When Li3In(PO4)2 in No. 12 is calculated with DFT (r2SCAN), the distance between the nearest phosphorus and oxygen atoms is 1.50 Å, the distance between the nearest lithium and oxygen atoms is 1.92 Å and the distance between the nearest indium and oxygen atoms is 2.14 Å.

We ran DFT (r2SCAN) on MnGa in No. 141 and found that its distance between the nearest manganese and gallium atoms is 2.58 Å.

We ran DFT (r2SCAN) on La2ScAg2 in No. 127 and found that its nearest-neighbour Ag–Ag distance is 2.91 Å, its distance between the nearest lanthanum and silver atoms is 3.08 Å and its distance between the nearest scandium and silver atoms is 3.31 Å.

When C10H15ClN4OSZn in No. 2 is calculated with r2SCAN+rVV10, the distance between the nearest zinc and chlorine atoms is 2.28 Å.